Simulation summary

Crystal & Symmetry & System & Functional & Substitution energy [eV] \\
\hline
Cl$_{2}$INa & #194 & selenium substitutional on iodine, sublattice concentration 1/8 & r2SCAN & 1.4 \\
NiAg2Cu5 & Pmmm & Zn substituting for Cu (next to 2 Ag and 10 Cu), 1 in 20 & r2SCAN & -0.4 \\